DFT results

PBE gives ordered Hf0.25Zr0.5Ti0.25S2 (Amm2) a volume of 26.7 Å³ per atom.

revPBE+D3 gives sodium indate (R-3m) (under biaxial strain of +1.6% in the (0001) plane) a volume of 13.4 Å³ per atom.